DFT (PBEsol) run on MgCd2SSe2 in Cmc21 finished: unit-cell edge length a = 12.63 Å, length of lattice vector b = 7.272 Å, cell length c = 6.842 Å, ρ_calc = 4.641 g/cm^3, mean nearest-neighbour (NN) spacing = 2.515 Å
HISS run on PoCl2 in P4/mmm, started as P4/mmm finished: calculated energy gap = 0.00 eV